Crystal; Case; Method; Remark; Average position of the lowest minority-spin Re d state in the conduction band above E_VBM [eV]; E_min(Re d, minority spin, CB) − E_VBM [eV]; Upper band edge of the lowest minority-channel Re d state in the conduction band relative to the VBM [eV]; Filling fraction of the lowest-lying minority-spin Re d state in the conduction band [%]; Re contribution to the lowest Re d level in the conduction band, minority-spin channel [%]
β-Ga₂O₃ (C2/m) with 8.33% Re occupancy of the Ga sublattice (N_Re = 3.2×10²¹ cm⁻³); uncharged dopants in a regular array, each next to 6 oxygen atoms, r2SCAN lattice as before doping, SOC ignored; LAK on r2SCAN geometries; "not checked against measurements; dopant states pin the Fermi level, so the carrier count is an estimate"; 3.97; 3.61; 4.08; 90; 81